crystal & symmetry & system & method & remark & result \\
\hline
rubidium sodium rhodium fluoride RbNaRhF6 & P312, No. 149 & - & WC & - & density of states within about 0.2 eV of the Fermi level 0.903 states/eV per atom; spin polarisation near the Fermi level -99.33 %; largest spin moment on one atom 0.692 μB \\
RbYIn2Br6 & R3 & -0.8% biaxial strain in the (10-10) plane & PBEsol & - & energy relative to the unstrained cell 0.134 meV/atom; mean in-plane stress, positive in tension -0.050 GPa \\
RbGaHf2O6 & P4/mmm & - & PBEsol & - & energy of formation -2.7 eV per atom \\
NiAl & P213 & - & WC & - & density of states within about 0.2 eV of the Fermi level 0.351 states/eV per atom \\
rubidium potassium mercury telluride RbKHgTe & F-43m, No. 216 & - & LDA & - & bulk modulus 21 GPa \\
Bi2GaSbTe6 & Pm & - & HSE06 & doubtful: it includes the strain energy of another functional's geometry & energy of formation -0.2 eV per atom \\
BaYFeNiO5 & P4mm & - & LDA & doubtful: it includes the strain energy of another functional's geometry & energy of formation -2.4 eV per atom \\
V5Al4 intermetallic & I4/mmm, No. 139 & - & MACE-MPA-0 (machine-learned potential) & - & bulk modulus 117 GPa \\
C14H12F4At2N2 & P21/c, No. 14 & - & LDA & doubtful & mean electron mass 2.07 electron masses \\
Mg3Be3Se5Te & P3m1 & - & PBEsol & - & hole mass (harmonic mean over directions) 0.403 m_e; shear modulus (Hill average) 21.96 GPa; Young's modulus (Hill average) 58.32 GPa; elastic constant C11 89.70 GPa; elastic constant C12 36.62 GPa \\
magnesium zinc molybdenum phosphide MgZnMo2P4 & P-3m1, No. 164 & - & PBEsol+DMFT & - & theoretical band gap 0.0 eV \\
Co4NiPt3 intermetallic & Cm, No. 8 & - & PBEsol & - & mean distance from the Ni site to its 13 nearest neighbours 2.648 Å \\